DFT results

Cs2Ag2HfS4 (C222)
functional: r²SCAN+rVV10
√⟨u_a²⟩ of Hf at 298 K: 0.093 Å
r.m.s. amplitude of vibration of hafnium parallel to the b axis at 298 K: 0.106 Å
square root of the c-axis mean-square displacement (MSD) of Hf at 298 K: 0.092 Å
√⟨u_a²⟩ of S at 298 K: 0.119 Å
r.m.s. amplitude of vibration of sulfur parallel to the b axis at 298 K: 0.130 Å
square root of the c-axis mean-square displacement (MSD) of S at 298 K: 0.120 Å